Simulation summary

We ran HSE06-D3//r²SCAN+rVV10 on atomic N adsorbed on α-quartz SiO2(0001) with 9.7 geminal silanols per nm² (areal density of adsorbates: 0.70 nm⁻²) (remark: the same calculation in r2SCAN+rVV10 missed its lab check; at best metastable, as a reacted form is lower in r2SCAN+rVV10) and found that its adsorption energy, negative when adsorption is favourable is -0.07 eV and its adsorption energy per half N2 molecule consumed, free N2 as reference is 4.83 eV.
We ran ωB97M-V//r²SCAN+rVV10 on HfCp(NMe2)3 adsorbed on bare Si(100), with buckled dimers (p(2×2)) (intact molecule, surface coverage 0.85 nm^-2) (remark: the same calculation in r2SCAN+rVV10 missed its lab check; partly dissociated, with a bond stretched by over 18%) and found that its adsorption energy, negative when adsorption is favourable is -3.73 eV.
When H2S adsorbed on amorphous Al2O3 with 7.2 OH per nm² (coverage 0.90 per nm², intact) is calculated with HSE06-D3//r²SCAN+rVV10 (remark: not checked against measurements; one small patch, and a learned potential made the glass; the surface is metastable, as it has a lower form), the adsorption energy, negative when adsorption is favourable is -0.65 eV.
We ran r²SCAN+rVV10 on WCl5 adsorbed on hydroxylated monoclinic HfO2(-111), with 2.3 terminal OH, 2.3 bridging OH and 2.3 H2O per nm² (intact molecule, surface coverage 0.76 nm^-2) (remark: not checked against measurements; a bond of the surface opens) and found that its adsorption energy, negative when adsorption is favourable is -3.24 eV.